First-principles data

Task: estimate the PBEsol result for Pd5Ni2Sb (I4/mmm).
Answer: formation energy -0.2 eV per atom

Q: What does MACE-MPA-0 (machine-learned potential) give for Mn$_2$Fe$_3$Co$_2$ (Cm, no. 8)?
A: The formation energy is 0.1 eV per atom.

Q: What does HSE06 give for TaMoN$_2$ (Pmm2, no. 25) (ordered, space group Pmm2, 17% unlike pairs) (remark: doubtful: it includes the strain energy of another functional's geometry)?
A: The formation energy is -0.8 eV per atom.

Q: What does HSE06 give for InB5N4P2 (P-6m2) (remark: doubtful: it includes the strain energy of another functional's geometry)?
A: The formation energy is 0.7 eV per atom.

Q: What does MACE-MPA-0 (machine-learned potential) give for Nb2RuCo3 (R-3m)?
A: The formation energy is -0.2 eV per atom.

Task: estimate the HSE06 result for Na$_2$Zn$_2$AsP (P$\bar{4}$m2, no. 115) (remark: doubtful: it includes the strain energy of another functional's geometry).
Answer: formation energy -0.3 eV per atom

Task: estimate the PBEsol result for In$_2$Al$_3$P$_2$Sb$_3$ (R3m, no. 160).
Answer: formation energy -0.1 eV per atom

Q: What does r²SCAN+rVV10 give for C$_{16}$H$_{11}$IO (P1, no. 1) (remark: doubtful: it includes the strain energy of another functional's geometry)?
A: The formation energy is -0.1 eV per atom.

Q: What does HSE06 give for Ga$_5$NAs$_3$Sb (R3m, no. 160) (remark: doubtful: it includes the strain energy of another functional's geometry)?
A: The formation energy is -0.2 eV per atom.

Q: What does PET-OMat-S (machine-learned potential) give for NbZrCoSi$_2$ (C2/m, no. 12)?
A: The formation energy is -0.8 eV per atom.

Task: estimate the LDA result for AuGaS2 (I-42d).
Answer: formation energy -0.4 eV per atom

Task: estimate the LDA result for WTi$_2$Se$_6$ (P$\bar{3}$1m, no. 162) (remark: doubtful: it includes the strain energy of another functional's geometry).
Answer: formation energy -0.7 eV per atom